DFT results

B at the Σ7 (321)[-111] symmetric tilt grain boundary in bcc Mo, interstitial, 2.69 solute atoms per nm² by PBEsol + Landauer transport (remark: the same calculation in r2SCAN missed its lab check on pure metals' clean boundaries; the solute changed the boundary's structure; may not be converged) → specific resistance added to the clean boundary's 0.068 fΩ m², specific resistance 0.807 fΩ m², mean electron reflection probability 49.8 %, Landauer conductance per area 0.6178 ×10¹⁵ S/m²
Cu at the symmetric (10-12)[1-210] tilt GB in Ru (hcp), sitting substitutionally on Ru positions, solute excess counted as 5.84 solute atoms per nm² by PBEsol + Landauer transport (remark: the same calculation in r2SCAN missed its lab check on pure metals' clean boundaries; may not be converged) → specific resistance added to the clean boundary's 0.034 fΩ m², specific resistance 0.578 fΩ m², mean electron reflection probability 50.1 %, Landauer conductance per area 0.8652 ×10¹⁵ S/m²
O at the asymmetric Σ75 52.2° GB with planes (3 -4 0)/(2 -11 10) in face-centred cubic Cu, lowest-energy decoration found, 8.34 solute atoms per nm² by r²SCAN + Landauer transport (remark: this method missed its lab check on pure metals' clean boundaries; a lower structure may exist) → specific resistance added to the clean boundary's 1.576 fΩ m², specific resistance 1.77 fΩ m², mean electron reflection probability 67.4 %, Landauer conductance per area 0.3806 ×10¹⁵ S/m²